Calculations on the (110) face of TaCuZn2 intermetallic in P4mm (4.0 Å thick layer) with mBEEF yield a calculated Eg of 0.00 eV. With HSE06+D3, we obtain for Bi2TeSe3Cl8 in P1 a calculated Eg of 1.90 eV. Calculations on Mn2Fe2Pd3 intermetallic in Imm2 with r2SCAN (remark: doubtful: it relaxed to a cell whose proportions differ from the given one's by over 8%) yield a calculated Eg of 0.00 eV. Calculations on Ti8NiIrCo2 in I4/mmm with PBEsol yield a calculated Eg of 0.00 eV. With HSE06, we obtain for the (110) face of D03 Ta3W (4.6 Å thick layer) a calculated Eg of 0.00 eV. Calculations on ordered TlO3Br0.5Cl0.5 in R3m with PBEsol yield a calculated Eg of 3.94 eV. Calculations on the (010) face of Ti2Cu3Al intermetallic in Cmmm (12.7 Å thick layer) with r2SCAN yield a calculated Eg of 0.00 eV. With HSE06, we obtain for ordered Mg2IrGe0.5Si0.5 in P-6m2 a calculated Eg of 0.00 eV. Calculations on a (010) thin film of magnesium lanthanum iridium oxide MgLa2IrO6 (around 8 angstroms thick, outermost oxygen swapped out for selenium) with SOGGA yield a calculated Eg of 0.00 eV. Calculations on the (101) surface of Zr5Ag in P4/mmm (9.2 Å film) with PBEsol yield a calculated Eg of 0.00 eV. With HISS, we obtain for the (111) face of lanthanum antimonide La3Sb in Pm-3m (8.5 Å thick layer) a calculated Eg of 0.00 eV. With GW (G₀W₀@r2SCAN), we obtain for Li4Al2GaBSe8 in C2 a calculated Eg of 4.13 eV. With r2SCAN+D3(BJ)-ATM, we obtain for the (10-11) face of Y4Ir2Pd intermetallic in R-3m (4.1 Å thick layer) a calculated Eg of 0.00 eV. Calculations on TlHClBr in Cm with HLE17 yield a calculated Eg of 4.55 eV. With HSE06, we obtain for the (100) face of SrIr2In2 intermetallic in I4/mmm (9.0 Å thick layer) a calculated Eg of 0.00 eV. With HSE06, we obtain for the (100) face of RuCo2Ni2 intermetallic in C2/m (10.8 Å thick layer) a calculated Eg of 0.00 eV. With HSE06, we obtain for the (0001) face of CrPd3Cu3 intermetallic in P63/m (11.0 Å thick layer) (remark: not the ground state) a calculated Eg of 0.00 eV. Calculations on the (100) face of indium gallium phosphide In5GaP6 in C2 (6.2 Å thick layer) with r2SCAN+D3(BJ) yield a calculated Eg of 1.00 eV. Calculations on the (100) face of platinum aluminum germanide Pt7AlGe2 in I4/mmm (6.0 Å thick layer) with N12 yield a calculated Eg of 0.00 eV. With LDA, we obtain for the zirconium selenide ZrSe5 in Cmcm a calculated Eg of 0.00 eV. With PBEsol, we obtain for ordered CsLiSe0.25S0.75 in Cm (remark: doubtful: it relaxed to a cell whose proportions differ from the given one's by over 8%) a calculated Eg of 2.05 eV. Calculations on Al4CN2S in I-42m with HSE12s yield a calculated Eg of 1.85 eV. With rVV10, we obtain for a free-standing 2D crystal of HfTeSe4 in P2/m (4 layers thick) a calculated Eg of 0.83 eV. With HSE06, we obtain for the (010) face of zirconium manganese phosphide ZrMnP in Pnma (5.4 Å thick layer) a calculated Eg of 0.00 eV.